Simulation summary

formula & symmetry & method & result \\
\hline
cubic BaSnO3 & Pm-3m & an optimally tuned hybrid (PBE-based, with a spin-orbit correction) & calculated energy difference ΔE$_g$ between the smallest direct and fundamental band gaps using the optimally tuned (OT) hybrid 0.38 eV \\
K$_5$Th$_2$F$_{13}$ & Cmc2$_1$ & an optimally tuned hybrid (PBE-based, with a spin-orbit correction) & calculated energy difference ΔE$_g$ between the smallest direct and fundamental band gaps using the optimally tuned (OT) hybrid 0.03 eV \\
Li3P7 & P63 & an optimally tuned hybrid (PBE-based) & calculated energy difference ΔE$_g$ between the smallest direct and fundamental band gaps using the optimally tuned (OT) hybrid 0.03 eV; tuned amount of Fock exchange in the short range 30.0 %; spread of the Wannier function used for tuning 4.87 Å² \\
Li$_4$PbO$_4$ & P-43m & an optimally tuned hybrid (PBE-based, with a spin-orbit correction) & calculated energy difference ΔE$_g$ between the smallest direct and fundamental band gaps using the optimally tuned (OT) hybrid 0.00 eV \\
NaLi4F5 & I4/m & an optimally tuned hybrid (PBE-based) & calculated energy difference ΔE$_g$ between the smallest direct and fundamental band gaps using the optimally tuned (OT) hybrid 0.00 eV; tuned amount of Fock exchange in the short range 47.8 %; spread of the Wannier function used for tuning 0.58 Å² \\
CuZnBS$_3$ & C222$_1$ & an optimally tuned hybrid (PBE-based, with a spin-orbit correction) & calculated energy difference ΔE$_g$ between the smallest direct and fundamental band gaps using the optimally tuned (OT) hybrid 0.44 eV \\
Ba2CaWO6 & Fm-3m & an optimally tuned hybrid (PBE-based, with a spin-orbit correction) & calculated energy difference ΔE$_g$ between the smallest direct and fundamental band gaps using the optimally tuned (OT) hybrid 0.06 eV \\
alpha-Al2O3 & R-3c & an optimally tuned hybrid (PBE-based) & calculated energy difference ΔE$_g$ between the smallest direct and fundamental band gaps using the optimally tuned (OT) hybrid 0.00 eV; tuned amount of Fock exchange in the short range 35.5 %; spread of the Wannier function used for tuning 0.83 Å² \\
LiInS$_2$ & Pna2$_1$ & an optimally tuned hybrid (PBE-based, with a spin-orbit correction) & calculated energy difference ΔE$_g$ between the smallest direct and fundamental band gaps using the optimally tuned (OT) hybrid 0.00 eV \\
cubic K$_2$LiAlF$_6$ & - & an optimally tuned hybrid (PBE-based) & calculated energy difference ΔE$_g$ between the smallest direct and fundamental band gaps using the optimally tuned (OT) hybrid 0.00 eV; tuned amount of Fock exchange in the short range 46.7 %; spread of the Wannier function used for tuning 0.68 Å² \\
LaZnPO & P4/nmm & an optimally tuned hybrid (PBE-based, with a spin-orbit correction) & calculated energy difference ΔE$_g$ between the smallest direct and fundamental band gaps using the optimally tuned (OT) hybrid 0.00 eV \\
NaNbO$_2$F$_2$ & P2$_1$/c & an optimally tuned hybrid (PBE-based, with a spin-orbit correction) & calculated energy difference ΔE$_g$ between the smallest direct and fundamental band gaps using the optimally tuned (OT) hybrid 0.12 eV \\